DFT results

binary-encounter-Bethe (BEB) theory on Hartree-Fock orbitals with an ωB97M-V threshold predicts that gaseous Si2H4 (name: disilene) (remark: not checked against measurements) has an electron ionization (EI) cross-section peak energy of 53 eV.
transition-state theory on r2SCAN+rVV10 predicts that the reaction [C4H9S]* + MoO2Cl2 → Cl* + [C4H9S]MoO2Cl at a full inhibitor layer of butanethiol (bound by BuSH + OH* → C4H9S* + H2O; 5.2 per nm²), less one molecule per cell, on amorphous InGaZnO₄ surface bearing 6.9 OH groups per nm² (supercell area 1.16 nm², p_gas = 10 Pa) (remark: not checked against measurements; an unconfirmed saddle; one patch of a glass that a learned potential made; the separated products may be too high; the slab has a lower form; with estimated vibrations) has a lg(r_net / s⁻¹) per site, competing pathways excluded, T = 250 °C of 3.4, a lg(r_net / s⁻¹) per site, competing pathways excluded, T = 400 °C of 2.7 and a lg(r_net / s⁻¹) per site, competing pathways excluded, T = 550 °C of 2.3.
r2SCAN on r2SCAN+rVV10 geometries predicts that the reaction Si-N + NH3 → Si-NH2 + H-N of one molecule with one Si-N bond in Si-rich a-SiN:H with 13 at.% H (Si₅₂N₅₆H₁₆ model) (avg. over 3 typical bond sites) (remark: the same calculation in r2SCAN+rVV10 missed its lab check on reaction energies; the glass is a bond-switching model; many such bonds gave no path; at some sites the attacked bond doesn't fully break; at some sites it includes a lasting rearrangement of the glass) has an energy change on reaction, starting from the free gas and the gas-free glass (negative when favoured) of 1.88 eV.
transition-state theory on r2SCAN+rVV10 predicts that the reaction Si-N + NH3 → Si-NH2 + H-N of one molecule with one Si-N bond in a-SiOCN (11 at.% H, Si₄₀O₄₀N₁₈C₁₀H₁₄ supercell) (one site selected as typical, initial bond length 1.77 Å, attacked Si linked to 1 O and 3 N, leaving-group N to 3 Si at 119° and 122° to the bond being broken) (remark: not checked against measurements; the glass is a bond-switching model; the highest of 2 saddles; no tunnelling or back reaction) has a log10(A/s⁻¹) at 25 °C (ZPE term included in A) of 12.9, a common logarithm of the rate constant in s⁻¹ at T = 400 °C, given a molecule neighboring the bond of -11.2, a log10 of the reaction rate per bond in s⁻¹ at 400 °C, in equilibrium with the gas at 1 bar of -15.0, a log10(A/s⁻¹) at 400 °C (ZPE term included in A) of 12.0, a common logarithm of the rate constant in s⁻¹ at T = 900 °C, given a molecule neighboring the bond of -1.6 and a log10 of the reaction rate per bond in s⁻¹ at 900 °C, in equilibrium with the gas at 1 bar of -6.6.
harmonic transition-state theory on r2SCAN+rVV10//rev-vdW-DF2 gives the reaction Ru(C6H6)(chd)* → Ru(chd)* + C6H6* on Ru(0001) precovered with 7.5 NH per nm² (1.59 nm² cell, chd: 1,3-cyclohexadiene) (remark: the same calculation in rev-vdW-DF2 missed its lab check on clean surfaces' barriers; the path may rise further; only an estimate, as no saddle converged; may be too fast, as any rise to the separated fragments isn't counted) a 200 °C forward rate constant, log10(k/s⁻¹) of -2.7, a 300 °C forward rate constant, log10(k/s⁻¹) of -0.1, a 400 °C forward rate constant, log10(k/s⁻¹) of 1.8 and a log10 of the probability of reaction per impinging gas molecule at 300 °C, provided the layer does not block it of -8.6.
HSE06 ΔSCF on r2SCAN+rVV10 geometries predicts that a surface Si atom (bonded to 3 O, and to N of the adsorbate; 2.1 Å below the adsorbate-free surface's top heavy atom) beside reacted Sn(NMe2)4 (split into C7H21N3Sn (with CH3 from the slab, with no bond to the surface) and C2H6N (on Si)) on CH₃-capped (101) facet of SiO₂ in the α-cristobalite phase with 4.9 Si–CH₃ bonds per nm² (coverage 0.61 × 10¹⁴ cm⁻²) (remark: its lab check passed, but had no case like this; other products may be lower) has a binding energy Eb of the silicon 2p3/2 level with respect to the vacuum level of the surface without adsorbates (calibrated to one measured line) of 107.05 eV and a Si 2p3/2 relative binding energy (substrate line set to zero) of -0.42 eV.
r2SCAN+rVV10 predicts that Ni-doped monoclinic HfO₂ (P21/c) with Ni on 3.12% of cation sites and charge-compensating vacancies on 1.56% of O sites (no applied stress, one SQS realization with cell contents Hf₃₁NiO₆₃) has a Bader charge of Ni (average) of 1.30 e, a Bader charge of Hf (average) of 2.72 e and a Bader charge of O (average) of -1.36 e.
RPBE//rev-vdW-DF2 predicts that the reaction CH4* → CH3* + H* on Co/Si-terminated CoSi2(110) has an activation energy from the adsorbed reactant of 1.19 eV and a transition-state energy relative to the gas-phase reactant of 1.25 eV.
transition-state theory on rev-vdW-DF2//r2SCAN+rVV10 gives the reaction [C5H7O2]* + Ta(NMe2)5 → NMe2* + [C5H7O2]Ta(NMe2)4* (Ta(NMe2)5 = pentakis(dimethylamido)tantalum) at a full inhibitor layer of acetylacetone (enol) (bound by Hacac → C5H7O2* + ½ H2; 2.7 per nm²) on clean (110) surface of tungsten (supercell area 1.48 nm², p_gas = 10 Pa) (remark: not checked against measurements; from a constrained structure, not a true saddle; the final products' energy is unknown; with estimated vibrations) a lg(r_net / s⁻¹) per site, competing pathways excluded, T = 150 °C of -64.3, a lg(r_net / s⁻¹) per site, competing pathways excluded, T = 250 °C of -53.2 and a lg(r_net / s⁻¹) per site, competing pathways excluded, T = 350 °C of -45.7.
RPBE//rev-vdW-DF2 gives the reaction Ti(C6H6)* → Ti(cyclo[CCHCHCHCHCH])* + H* on Al-terminated γ-TiAl(110) (remark: may include the slab's own magnetism) an activation energy from the adsorbed reactant of 1.97 eV.
r2SCAN meta-GGA gives O vacancy with added H near the amorphous Al₂O₃/amorphous In₃GaZn₂O₈ interface (2.6 Å into the a-In₃GaZn₂O₈ from interface 1) (remark: one site in one model; the defect moves or rebonds away from this site; a lower structure may be missing; the passivant doesn't stay bonded at the defect; includes a wider rearrangement of the stack; its depth differs with its charge; not checked against measurements) an energy gain on capture of a free H atom (positive if bound), Fermi level at the a-In₃GaZn₂O₈ valence band maximum of 4.84 eV, an E_bind of H (isolated-atom reference, positive = stable against loss of the atom), EF at mid-gap of amorphous In₃GaZn₂O₈ of 4.25 eV and a binding energy with respect to atomic H (positive = exothermic binding) at EF = EC of amorphous In₃GaZn₂O₈ of 3.66 eV.
r2SCAN + T-matrix and Boltzmann transport predicts that a Rh substitutional on In in cubic In₂O₃ (In site with S₆ symmetry, neutral charge state, defect concentration 1 × 10²⁰ cm⁻³) (remark: this method missed its lab check) has a lattice thermal conductivity at 300 K with defect scattering from the mass difference only of 13.4 W/(m K) and a lattice thermal conductivity κL at 300 K including only the force-constant perturbation of the defect of 13.0 W/(m K).
ωB97M-V/SMD//B3LYP-D4 predicts that the second intermediate in the aqueous cleavage of the Si-Si bond of Si(SiH3)2(OH)-SiH3 (a cluster model of silicon) by HF (6 further explicit waters, etchant at 1 mol/L, associative path; at this point: with the bond broken and a new group on the center) has a net atomic charge of the silicon centre from intrinsic atomic orbitals of 1.09 e, an IAO charge on the leaving Si of -0.17 e and a bond order (Wiberg) of the new Si–F linkage of 0.59.
DFT-LDA gives wurtzite AlN doped with 8.33% B on the cation sites, with the dopants aligned in continuous columns along the c axis (fully relaxed Al₄₄B₄N₄₈ supercell) (remark: the same calculation in HSE06 missed its lab check) a calculated bandgap (counting any defect levels) of 4.5 eV.
r2SCAN + Landauer transport gives 7 atomic planes of Ta-terminated cubic (rock-salt) TaN(111) sandwiched between two fcc Cu(111) electrodes (bottom-up layer order, 13:9:13 surface meshes in the common cell, largest strain 1.5%, in-plane misorientation of close-packed rows 14° between layers 1 and 2 and 14° between layers 2 and 3, crystal axes of the two leads aligned) (remark: this method missed its lab check on sharp joins of pure metals; an idealized interface) an areal resistance of 2.15 fΩ m², a mean electron reflection probability of 70.5 % and a Landauer–Büttiker conductance per unit area of 0.3279 ×10¹⁵ S/m².
HSE06-D3(BJ)//r2SCAN+rVV10 gives the etch step (*Si)2GeF2 + F(g) → (*Si)GeF3 + *Si• (F• breaking the Ge-Si back bond, from the Ge side; once the site has reacted with 1 F2) on 2×1-reconstructed Si₀.₅Ge₀.₅(100) surface, one F per dimer atom (site with one Ge atom initially bonded to two F (1.72, 1.77 Å) and two Si (2.39, 2.40 Å), 1.22 nm² surface cell) (remark: not checked against measurements; one random arrangement of the alloy; the path was followed in a higher electronic state) an energy of reaction, separated reactants to product of -2.83 eV.
DD-r2SCAN predicts that Rh in an interstitial position in baddeleyite-type HfO₂ (total magnetic moment 0 μB for q = +1 and 1 μB for q = 0) (remark: one charge is never the lowest (negative U); the host also self-traps holes; such values missed their lab check) has a full width at half maximum of the emission band at 0 K for hole capture at charge 0 of 0.54 eV.
RPBE at r2SCAN's lattice gives P on Si's site next to interstitial C in 4H-SiC [P63mc] (4H polytype, charge 0, Cs symmetry, local vibrational mode: the 2nd highest of 4, shared by the defect's C and P) (remark: may lie within the host's longitudinal optical band) a harmonic vibrational frequency of 977 cm^-1.
transition-state theory on r2SCAN+rVV10 predicts that bis(ethylcyclopentadienyl)ruthenium adsorbed on a full inhibitor layer of trichloro(propyl)silane (bound by Si(nPr)Cl3 → SiC3H7Cl2* + Cl*; 2.0 per nm²) on clean (111) surface of copper (1.48 nm² of surface per supercell) (remark: not checked against measurements; with estimated vibrations) has an activation energy for molecular desorption from the Arrhenius equation at 250 °C of 0.73 eV, a log10 of the desorption prefactor of the molecularly adsorbed species in s⁻¹ at 250 °C of 18.2, a lg(k_des/s⁻¹), molecular desorption, T = 150 °C of 9.5, a lg(k_des/s⁻¹), molecular desorption, T = 250 °C of 11.2 and a lg(k_des/s⁻¹), molecular desorption, T = 350 °C of 12.3.
detailed balance with unit sticking on rev-vdW-DF2 gives atomic I adsorbed on Si-terminated ZrSi2(021) (axes c < a < b) (remark: this method missed its lab check on binding energies) a log10(k_des/s⁻¹) at 200 °C of -17.7, a log10(k_des/s⁻¹) at 300 °C of -12.1 and a log10(k_des/s⁻¹) at 400 °C of -8.3.
B2GP-PLYP-D3(BJ)//ωB97X-D3(BJ) predicts that the ionizing electron–InH(OH) collision in the gas phase that yields the InH cation, a neutral OH fragment and 2 free electrons (remark: not checked against measurements) has a thermochemical onset at 0 K of 10.35 eV.
RPBE ΔSCF on r2SCAN+rVV10 geometries predicts that a C atom (in CO; bonded to O, and to 3 Mo of the surface) of reacted CO2 (split into O (on Mo) and CO (on Mo)) on pristine molybdenum (110) substrate (coverage 0.89 × 10¹⁴ cm⁻²) (remark: not checked against measurements; other products may be lower) has a ΔBE(C 1s) vs. C bonded to 2 O in gas-phase CO₂, after adding the work function Φ of the adsorbate-free surface of -8.01 eV.
r2SCAN meta-GGA predicts that an O atom (bonded to 3 In; to 4 In without the defect; 2.93 Å from the defect) at an O vacancy holding one H (charge +1; as H on metal; the missing O was bonded to 3 In; nearest metals In at 2.0 Å, In at 2.3 Å, In at 2.4 Å, In at 3.1 Å and In at 3.6 Å) in amorphous indium gallium zinc oxide with an atomic ratio of In:Ga:Zn = 10:1:1 (remark: not checked against measurements; a learned potential made the glass; without the cell's charged background, about 0.2 eV higher per unit of positive charge; with the core hole its sign may differ) has an O 1s XPS binding energy shift (initial-state approximation) referenced to the mean of all O sites in the defect-free film of -0.40 eV and an O 1s binding energy shift in the initial-state approximation, relative to the same atom without the defect of -0.14 eV.
HSE06-D3(BJ)//r2SCAN+rVV10 with a CCSD(T) cluster correction gives the etch step (*Si)3SiCl + MeOH(g) → (*Si)3Si(OCH3) + HCl(g) (MeOH replacing Cl) on Si(111), with one Cl on each top Si atom (1.15 nm² cell) (remark: r2SCAN+rVV10 missed its lab check on barriers) an intrinsic activation barrier (referenced to the adsorbed reactants) of 1.80 eV, a relative TS energy (separated reactants = 0) of 1.61 eV, a ΔE‡_rev (adsorbed products → TS) of 1.75 eV and an effective activation energy Ea,eff (largest rise from any state to any subsequent state, desorption included) of 1.80 eV.